Computed values

1. amorphous InGaZnO4 generated with a cooling rate of 270 K/ps, O atom (bonded to 1 In, 1 Ga and 2 Zn; 3.10 Å from the defect) at interstitial H (charge +1; as a hydroxyl; nearest metals Ga at 2.3 Å, Ga at 2.5 Å, In at 3.2 Å, Ga at 3.4 Å and In at 3.5 Å): LAK on r2SCAN geometries (remark: such values missed their lab check; a learned potential made the glass; includes a lasting rearrangement of the glass; the sign means little, as η is near 1) nuclear quadrupole coupling constant C_Q of ¹⁷O -2.51 MHz